Formula  Space group  Case  Functional  Remark  Surface energy [J/m²]
(210) B2 NdCd surface  -  -  DFT-r2SCAN  -  1.02
phoenicochroite (Pb2CrO5)  -  (001) surface plane, without spin polarization  DFT-r2SCAN  -  0.33
(110) Ba4GeAs4 surface  P-43n, cubic  -  r2SCAN+rVV10  -  0.91
PbMg8Hg16Cd7S32  I-42m  (102) surface  DFT-r2SCAN  -  0.45
(11-22) hexagonal Laves phase ZrAl2 surface  -  -  DFT-r2SCAN  -  1.80
(32-51) Pd12PtCu6 surface  R-3, rhombohedral  -  DFT-r2SCAN  -  1.55
(10-1) Ni5Ge3 surface  C2/c, monoclinic  without spin polarization  DFT-r2SCAN  -  1.63
(101) BaCu2In5 surface  Immm, orthorhombic  -  DFT-r2SCAN  -  0.66
(11-21) GdCuIn surface  P-62m, hexagonal  -  DFT-r2SCAN  -  1.11
(221) Th3ScN surface  Pm-3m, cubic  -  DFT-r2SCAN  -  1.34
(11-26) GaAlSb2 surface  R3m, rhombohedral  -  DFT-r2SCAN  -  0.69
(100) PbSi26C27 surface  F-43m, cubic  -  DFT-r2SCAN  may be polar  3.22